Simulation summary

Formula; Symmetry; Method; net magnetic moment μ [μ_B/atom]
LiEuPS4; I41/acd; r²SCAN; 1.00